Simulation summary

In-Ga-Zn oxide (amorphous, 1:3:2 metal atomic ratio), In atom (bonded to 5 O at 2.05 to 2.35 Å), non-defective cell, melt-quench realization 4 | HSE06 on r²SCAN geometries (remark: such values missed their lab check, which had only other elements; a learned potential made the glass) | indium-115 quadrupolar coupling C_Q: 196 MHz
In$_2$O$_3$ in the amorphous state, In atom (bonded to 4 O at 2.01 to 2.06 Å), non-defective cell, melt-quench realization 4 | DFT (r2SCAN) (remark: such values missed their lab check, which had only other elements; a learned potential made the glass) | indium-115 quadrupolar coupling C_Q: 101 MHz | electric field gradient asymmetry parameter: 0.57